Formula	Space group	Theory	Compression modulus [GPa]
CoNiGe	P63/mmc	r2SCAN meta-GGA	181
FeCo3	P4/mmm	r2SCAN meta-GGA	202
PbIn2S4	Cmcm	r2SCAN meta-GGA	69
ZnMn3Te4	I-42m	r2SCAN+rVV10	45
Cu3Ga5P2Se6	I-43m	r2SCAN+rVV10	77
RbSrSi2NH6F22	P1	r2SCAN meta-GGA	15
CoPd7Ga4	Pm	r2SCAN meta-GGA	162
Ti2Pd2In	P4/mbm	r2SCAN meta-GGA	146